First-principles data

We ran HSE06 on Al2SnTe in I-42d (on the lattice of Al2SnSe) and found that its calculated smallest direct gap is 1.573 eV and its hole mass (harmonic mean over directions) is 0.310 m_e.

When MgGaSbS in R3m (on the lattice of CdGaSbS) is calculated with LDA, the calculated smallest direct gap is 0.617 eV.